Computed values

When a (11-20) slab of Sr4Zn3F14 in P-62m, #189 (F-terminated, with F and 2 Zn beneath, from the bulk band edges) is calculated with hybrid DFT (HSE06), the VBM depth below vacuum is 9.7 eV. We ran r²SCAN with HSE06 band edges on Si on As's site in Ti2RhIrAs2 in Pm (site 1b at 0.62 0.5 0.38) and found that its E(0/-) - E_VBM is 0.02 eV and its E_CBM - E(0/-) is 1.71 eV.